[BEEF-vdW on rescaled rev-vdW-DF2 geometries] S_Al defect in the topmost plane of the Al-terminated (110) surface of Al3Ti (remark: the same calculation in rev-vdW-DF2 missed its lab check on pure metals; reference state: not fully relaxed): solute segregation energy (zero at the corresponding site 5.4 Å deep, negative where this site is more stable) = -1.37 eV
[HSE06 on r2SCAN geometries] CdTe (space group F-43m), interstitial He at the intrinsic stacking fault on (111), charge 0 (remark: not checked against measurements): segregation energy at the lowest-energy site in the fault (negative = bound) = -0.079 eV
[PBEsol on rescaled r2SCAN geometries (VASP)] hexagonal silicon carbide (space group P63mc), substitutional Zr on the Si site at the (6,2) double Shockley stacking fault on the (0001) plane, 4H polytype, Zhdanov notation read towards the Si face, charge state 0 (remark: not checked against measurements): ΔE_seg = E(site nearest fault plane) − E(bulk cubic site) = 0.169 eV, minimum segregation energy over sites near the fault (with respect to the cubic site in the bulk, negative for attraction) = 0.164 eV
[RPBE on rescaled rev-vdW-DF2 geometries] W in place of one Si atom 2.6 Å below the Si-terminated MnP-type RhSi(011) surface, axes b < a < c (remark: the same calculation in rev-vdW-DF2 missed its lab check on pure metals; a whole plane shifted sideways, so it may depend on the slab's size; reference state: a whole plane shifted sideways, so it may depend on the slab's size): solute segregation energy (zero at the corresponding site 4.2 Å deep, negative where this site is more stable) = -0.56 eV
[BEEF-vdW on rescaled rev-vdW-DF2 geometries] CoSi(100) slab with one W atom substituted at the Si site 0.6 Å below its Co/Si-terminated surface (remark: the same calculation in rev-vdW-DF2 missed its lab check on pure metals): solute segregation energy (zero at the corresponding site 4.4 Å deep, negative where this site is more stable) = -0.38 eV
[r2SCAN meta-GGA] cubic ruthenium aluminide (space group Pm-3m), substitutional Ni on the Al sublattice at an anti-phase boundary on (112), 1/2[11-1] shift, after a sideways translation away from the ideal geometry (remark: not checked against measurements): segregation energy at the site closest to the fault plane (negative = bound) = -0.752 eV
[r2SCAN+rVV10 on rescaled rev-vdW-DF2 geometries] Hf in place of one Ni atom in the top plane of the Ni-terminated δ-Ni2Si(100) surface, axes b < a < c (remark: the same calculation in rev-vdW-DF2 missed its lab check on pure metals): solute segregation energy (zero at the corresponding site 4.4 Å deep, negative where this site is more stable) = -0.54 eV
[r2SCAN meta-GGA] InN (space group P63mc), Mg on In's site at the I1 stacking fault on (0001), charge -1 (remark: not checked against measurements): dopant segregation energy at the site closest to the fault plane, taken from the side of the polar fault with the lower dopant energy, negative values meaning segregation is favored = 0.094 eV, dopant segregation energy at the most favorable site near the fault, taken from the side of the polar fault with the lower dopant energy, negative values meaning segregation is favored = 0.000 eV
[PBEsol on r2SCAN geometries] hexagonal gallium nitride (space group P63mc), Si_Ga at the (0001) I2 stacking fault, net charge +1 e (remark: not checked against measurements): dopant segregation energy at the site closest to the fault plane, taken from the side of the polar fault with the lower dopant energy, negative values meaning segregation is favored = 0.090 eV, dopant segregation energy at the most favorable site near the fault, taken from the side of the polar fault with the lower dopant energy, negative values meaning segregation is favored = 0.006 eV
[r2SCAN meta-GGA] cubic silver (space group Fm-3m), Ag-site Au at the energy barrier top for 1/6[11-2] shear on (111) (remark: not checked against measurements): segregation energy at the site closest to the fault plane (negative = bound) = 0.000 eV, change in fault energy per 1% of sites, estimated for a dilute random solid solution = 0.1 mJ/m²
[PBEsol on r2SCAN geometries] cubic copper (space group Fm-3m), Te replacing Cu at the coherent twin interface with (111) twin plane (remark: not checked against measurements): segregation energy at the site closest to the fault plane (negative = bound) = -0.081 eV
[PBEsol on rescaled r2SCAN geometries (VASP)] GaP (space group F-43m), interstitial Cu at the antiphase boundary on (110), after sliding sideways from the ideal structure, charge +1 (remark: not checked against measurements): segregation energy at the lowest-energy site in the fault (negative = bound) = 0.029 eV, minimum segregation energy among sites near the fault, negative if attractive = -0.023 eV
[PBEsol on r2SCAN geometries] hexagonal germanium (space group P63/mmc), interstitial H at the I3 (T2) stacking fault on (0001), net charge +1 e (remark: not checked against measurements): segregation energy at the most favorable site in or next to the fault (negative if bound) = -0.034 eV
[PBEsol on r2SCAN geometries] cubic carbon (space group Fd-3m), H interstitial at the (111) coherent twin boundary, net charge +1 e (remark: not checked against measurements): segregation energy at the lowest-energy site in the fault (negative = bound) = -0.234 eV
[r2SCAN meta-GGA] hexagonal zinc oxide (space group P63mc), Na_Zn at the (0001) I2 stacking fault, net charge -1 e (remark: not checked against measurements): dopant segregation energy at the site closest to the fault plane, taken from the side of the polar fault with the lower dopant energy, negative values meaning segregation is favored = 0.067 eV, dopant segregation energy at the most favorable site near the fault, taken from the side of the polar fault with the lower dopant energy, negative values meaning segregation is favored = 0.021 eV
[PBEsol on r2SCAN geometries] Pt (space group Fm-3m), Zr on Pt's site at the coherent twin boundary on (111) (remark: not checked against measurements): segregation energy at the site closest to the fault plane (negative = bound) = -0.052 eV, minimum segregation energy among sites near the fault, negative if attractive = -0.111 eV
[r2SCAN meta-GGA] cubic iridium (space group Fm-3m), Ir-site P at the energy barrier top for 1/6[11-2] shear on (111) (remark: not checked against measurements; a lower structure may be missing): segregation energy at the site closest to the fault plane (negative = bound) = -0.474 eV, change in fault energy per 1% of sites, estimated for a dilute random solid solution = -38.1 mJ/m²
[HSE06 on r2SCAN geometries] cubic indium arsenide (space group F-43m), Ge replacing As at the coherent twin interface with (111) twin plane, twinned by rotation, not reflection, net charge -1 (remark: not checked against measurements): dopant segregation energy at the site closest to the fault plane, taken from the side of the polar fault with the lower dopant energy, negative values meaning segregation is favored = 0.020 eV, dopant segregation energy at the most favorable site near the fault, taken from the side of the polar fault with the lower dopant energy, negative values meaning segregation is favored = 0.007 eV
[r2SCAN meta-GGA] Ta (space group Im-3m), Ga on Ta's site at the top of the slip by 1/2[1-11] on (110) (remark: not checked against measurements): segregation energy at the site closest to the fault plane (negative = bound) = -0.174 eV, change in fault energy per 1% of sites, estimated for a dilute random solid solution = -2.9 mJ/m²
[HSE06 on r2SCAN geometries] cubic zinc telluride (space group F-43m), Cu_Zn at the (111) intrinsic stacking fault, net charge -1 e (remark: not checked against measurements): dopant segregation energy at the site closest to the fault plane, taken from the side of the polar fault with the lower dopant energy, negative values meaning segregation is favored = 0.025 eV, dopant segregation energy at the most favorable site near the fault, taken from the side of the polar fault with the lower dopant energy, negative values meaning segregation is favored = 0.013 eV
[RPBE on r2SCAN geometries] Al3Sc (space group Pm-3m), Ru on Al's site at the superlattice intrinsic stacking fault on (111), with a shift of 1/3[-1-12] (remark: not checked against measurements; the reference site may not be converged): segregation energy at the site closest to the fault plane (negative = bound) = -0.281 eV
[RPBE on r2SCAN geometries] cubic tungsten (space group Im-3m), P replacing W at the coherent twin interface with (112) twin plane (remark: not checked against measurements): segregation energy at the site closest to the fault plane (negative = bound) = -0.115 eV, minimum segregation energy among sites near the fault, negative if attractive = -0.595 eV
[HSE06 on r2SCAN geometries (VASP)] Si (space group Fd-3m), interstitial Pd at the intrinsic stacking fault on (111), charge 0 (remark: not checked against measurements): segregation energy at the lowest-energy site in the fault (negative = bound) = -0.101 eV
[RPBE on r2SCAN geometries] cubic gold (space group Fm-3m), Au-site Ge at the energy barrier top for 1/6[11-2] shear on (111) (remark: not checked against measurements): segregation energy at the site closest to the fault plane (negative = bound) = -0.039 eV
[r2SCAN meta-GGA] Rh (space group Fm-3m), Mg on Rh's site at the coherent twin boundary on (111) (remark: not checked against measurements): segregation energy at the site closest to the fault plane (negative = bound) = -0.090 eV, minimum segregation energy among sites near the fault, negative if attractive = -0.091 eV
[r2SCAN meta-GGA] cubic aluminum arsenide (space group F-43m), As_Al at the (111) intrinsic stacking fault, net charge 0 e (remark: not checked against measurements): segregation energy at the site closest to the fault plane (negative = bound) = -0.143 eV, change in fault energy per 1% of sites, estimated for a dilute random solid solution = -2.6 mJ/m²
[RPBE on r2SCAN geometries] cubic nickel monoaluminide (space group Pm-3m), substitutional Sc on the Al sublattice at an anti-phase boundary on (110), 1/2[1-11] shift, after a sideways translation away from the ideal geometry (remark: not checked against measurements): segregation energy at the site closest to the fault plane (negative = bound) = -0.106 eV
[RPBE on r2SCAN geometries] cubic molybdenum (space group Im-3m), Mo-site Cd at the energy barrier top for 1/2[11-1] shear on (112) (remark: not checked against measurements): segregation energy at the site closest to the fault plane (negative = bound) = -0.789 eV
[RPBE on r2SCAN geometries] hexagonal tantalum disilicide (space group P6222), Co_Ta at the (0001) stacking fault, one half-crystal displaced by 1/6[2-1-10] relative to the other (remark: not checked against measurements; the guest's magnetic state differs between sites; this method finds another magnetic state): segregation energy at the site closest to the fault plane (negative = bound) = 0.454 eV, minimum segregation energy among sites near the fault, negative if attractive = -0.169 eV
[RPBE on rescaled r2SCAN geometries (VASP)] cubic aluminum (space group Fm-3m), Be replacing Al at the coherent twin interface with (111) twin plane (remark: not checked against measurements): segregation energy at the site closest to the fault plane (negative = bound) = 0.040 eV, minimum segregation energy among sites near the fault, negative if attractive = -0.011 eV
[r2SCAN meta-GGA] Ru (space group Fm-3m), Ni on Ru's site at the coherent twin boundary on (111) (remark: not checked against measurements): segregation energy at the site closest to the fault plane (negative = bound) = 0.080 eV, minimum segregation energy among sites near the fault, negative if attractive = -0.061 eV
[r2SCAN meta-GGA] hexagonal titanium (space group P63/mmc), Cu_Ti at the (0001) I2 stacking fault (remark: not checked against measurements; this method probably overstates the magnetism): segregation energy at the site closest to the fault plane (negative = bound) = -0.147 eV, minimum segregation energy among sites near the fault, negative if attractive = -0.162 eV